Computed values

Task: estimate the PBEsol result for rhombohedral Al8PAs6Sb [#160].
Answer: harmonic mean of the directional hole effective masses 0.287 m_e, arithmetic mean of the Voigt and Reuss shear moduli 38.36 GPa, Young's modulus (Voigt–Reuss–Hill average) 97.43 GPa, C11 128.8 GPa and C12 44.67 GPa